DFT results

Crystal, Space group, System, Theory, Remark, Result
gaseous W(PH3), -, name: (phosphine)tungsten, PBE0-D3(BJ)//ωB97X-D3(BJ), "not checked against measurements; includes a large, rough spin-orbit shift; a ground state's spin is unsure; the neutral has a lower form", vertical ionization energy 5.91 eV; adiabatic IE 5.91 eV
amorphous AlOF, -, "reaction Al(Me2amd)2* + F* + H(Me2amd)(g) → Al(Me2amd)3* + HF(g) (Me2amd = N,N'-dimethylacetamidinate) at a top Al atom (originally bonded to 4 F and 2 O), in a rebuilt form of the surface, 1.39 nm² cell", rev-vdW-DF2//r2SCAN+rVV10, not checked against measurements; a state may be metastable; one site of one small amorphous model, ΔE_uptake of the ligand 1.22 eV
"an extra In atom in amorphous SiO2 of ordinary density, built by bond switching", -, "charge +3, mean over cells' lowest sites", r²SCAN, this method missed its lab check; the glass is a bond-switching model, distance between In and the closest atom 2.13 Å
oxygen vacancy after addition of 2 H in the near-interface region of Al2O3 (amorphous) on In2O3(001) (bixbyite), -, 2.4 Å into the bixbyite In2O3 from interface 1, HISS, one site in one model; the passivant doesn't stay bonded at the defect; a nearby site is lower; a lower state of another sort isn't counted; its depth differs with its charge; the same calculation in HSE06 missed its lab check, E(+4/+2) − EV in bixbyite In2O3 2.55 eV
H-terminated Si(100)-(2×1) (one H per dimer atom), -, "etch step (*Si)2(*SiH)Si(OH) + H2O(g) + NH3(g) → (*Si)(*SiH)Si(OH)2 + *SiH + NH3(g) (H2O breaking the Si-Si back bond, with NH3 as the proton's relay), 1.18 nm² cell", r2SCAN+rVV10, -, "ΔE_ZPE (coadsorption of both molecules, before reaction) 0.16 eV; ΔZPE of reaction (isolated reactants to isolated products) 0.01 eV"
gaseous BCl2(NHMe), -, name: dichloro(methylamino)borane, CCSD(T)//ωB97X-D3(BJ), -, vertical ionization energy 10.28 eV
initially clean Cu(111) surface with H at a coverage of 6.1 × 10¹⁴ cm⁻², -, "recoil ejection of H from the surface, kick along the outward normal to the H atom, which has 3 H-Cu bonds to the surface and is outermost, 0.66 nm² cell at 0 K, one trajectory after a recoil of 2.816 eV", r2SCAN molecular dynamics, -, upward displacement of the H atom at 2.39 fs 0.54 Å; upward displacement of the H atom at 5.28 fs 1.06 Å; upward displacement of the H atom at 9.55 fs 1.58 Å; upward displacement of the H atom at 14.9 fs 2.01 Å
β-gallium oxide, "C2/m, monoclinic", "Hg_Ga, on the Ga site with 6 O neighbours at a mean 2.00 Å, net spin 1 μB at charge 0 and 0 μB at charge -1", r2SCAN + one-dimensional multiphonon theory with HSE06 coupling, "depends on where the coupling is taken; such values missed their lab check badly, and real capture can be far faster", direct MPE electron capture cross section at 300 K (initial charge 0) 2.7e-18 cm²
a-Si3N4 with 4.3 NH2/nm² and 4.3 NH/nm², -, "reaction N-H* + MoCp2H2 → N-MoH(C5H5)2* + H2 (MoCp2H2 = bis(cyclopentadienyl)dihydridomolybdenum) at a full inhibitor layer of acetylacetone (enol) (bound by Hacac + NH2* → C5H7O2* + NH3; 3.4 per nm²), 1.16 nm² cell, gas at 10 Pa", transition-state theory on rev-vdW-DF2//r2SCAN+rVV10, "not checked against measurements; from a constrained structure, not a true saddle; its edge-sharing tetrahedra may be unusually reactive; its electronic state is in doubt; one patch of a glass that a learned potential made; the final products' energy is unknown; the slab has a lower form; with estimated vibrations", "log10 of the net turnover frequency in s⁻¹ at 150 °C, neglecting competing reactions -72.5; log10 of the net turnover frequency in s⁻¹ at 250 °C, neglecting competing reactions -58.9; log10 of the net turnover frequency in s⁻¹ at 350 °C, neglecting competing reactions -49.7"
amorphous HfO2 surface with an OH density of 6.7 nm⁻², -, "reaction [C4H9S]* + HfCp2Me2 → Me* + [C4H9S]Hf(C5H5)2Me (HfCp2Me2 = bis(cyclopentadienyl)dimethylhafnium) at a full inhibitor layer of butanethiol (bound by BuSH + OH* → C4H9S* + H2O; 3.3 per nm²), less one molecule per cell,, 1.19 nm² cell, gas at 10 Pa", transition-state theory on r2SCAN+rVV10, not checked against measurements; an unconfirmed saddle; one patch of a glass that a learned potential made; with estimated vibrations, log10(A / s⁻¹) for the reaction from the adsorbed state at 250 °C 11.3; log10 of the rate constant from the adsorbed state in s⁻¹ at 250 °C 0.1
NiAl, Pm-3m, "in uniaxial strain normal to (100), lateral lattice held", r²SCAN, "run without spin, though a magnetic state lies lower at the highest stress; past the first instability in r2SCAN", tensile stress (true) at 21% extension 25.4 GPa; tensile stress (true) at 24% extension 27.1 GPa; tensile stress (true) at 27% extension 28.5 GPa; tensile stress (true) at 30% extension 29.8 GPa; tensile stress (true) at 33% extension 30.7 GPa; tensile stress (true) at 36% extension 31.7 GPa
amorphous InGaZnO4 (cooled at 270 K/ps), -, "In atom (bonded to 5 O; 3.89 Å from the defect) at interstitial H (charge -1; as H on metal; nearest metals Zn at 1.7 Å, In at 1.8 Å, Zn at 2.9 Å, Ga at 3.2 Å and In at 3.4 Å)", HSE06 on r2SCAN geometries, "such values missed their lab check, which had only other elements; a learned potential made the glass; usually not the lowest form at this charge; includes a lasting rearrangement of the glass", QCC C_Q for In-115 237 MHz